First-principles data

Q: What does PBE0-D3(BJ)//ωB97X-D3(BJ) give for gaseous Ru(PF3)5 (name: pentakis(trifluorophosphine)ruthenium) (remark: not checked against measurements)?
A: The vertical IE is 9.02 eV, the adiabatic ionization energy (AIE) is 7.72 eV, the AEA is 1.36 eV and the anion vertical electron detachment energy (VEDE) is 3.08 eV.

Q: What does PBE0-D3(BJ)//ωB97X-D3(BJ) give for gaseous MoF5(hmds) (name: (bis(trimethylsilyl)amido)pentafluoromolybdenum) (remark: not checked against measurements)?
A: The vertical IE is 9.85 eV, the electron affinity (vertical) is 2.82 eV, the AEA is 3.48 eV and the anion vertical electron detachment energy (VEDE) is 3.99 eV.